{"compound": "ZrTiSi4", "space_group": "Amm2", "method": "r²SCAN", "volume per atom [Å³/atom]": 15.5}